Calculated properties

the gas-phase reaction ZrCl4(thf) → ZrCl4 + THF (thf: tetrahydrofuran) was studied in PBE0-D3(BJ) (remark: not checked against measurements), where its bond dissociation enthalpy at 298 K equals 82.5 kJ/mol and its reaction entropy at 298 K and 1 bar equals 157 J/(mol K).
the gas-phase reaction ScCp2(OEt) → ScCp2 + OEt was studied in ωB97M-V//PBE0-D3(BJ) in PySCF (remark: not checked against measurements; unsure, as CCSD(T) disagrees), where its bond dissociation enthalpy at 298 K equals 424.4 kJ/mol.
the gas-phase reaction SiEt → Si + Et was studied in ωB97M(2)//PBE0-D3(BJ), where its bond dissociation enthalpy at 298 K equals 274.7 kJ/mol.
the gas-phase reaction WMeCl5 → WCl5 + Me was studied in CCSD(T)//PBE0-D3(BJ) (remark: spin-orbit coupling is treated only roughly), where its bond dissociation enthalpy at 298 K equals 97.8 kJ/mol.